Simulation summary

With HSE, we obtain for triclinic MnPSe4 (space group P-1, #2) a net magnetic moment μ of 0.42 μB per atom.